r2SCAN+rVV10 predicts that the band of the rock of CH3 bonded to Si (the 2nd highest in wavenumber of 3 such; 2 modes per cell) at the reacting site before the step O-SiMe3* + Al2Me6 → O-Al2Me5* + SiMe4 (earlier: SiMe3(NMe2) binds at O-H and loses NMe2 as HNMe2) on hydroxyl-covered (0001) face of alpha-Al₂O₃ with 15.3 bridged OH groups/nm² (1.4 nm² supercell) has a relative contribution of the named vibration to the band of 57 %.